r²SCAN+rVV10 run on bare GaAs(110) surface, reaction NH3 → NH2* + H* (dissociative adsorption), surface supercell of 1.35 nm² finished: H-As distance at the transition state (a bond that the reaction forms) = 1.69 Å, N-Ga distance at the transition state (a bond that the reaction forms) = 1.89 Å, H-N distance at the transition state (a bond that the reaction breaks) = 1.56 Å, lower bound on the transition state's imaginary frequency = 829 cm-1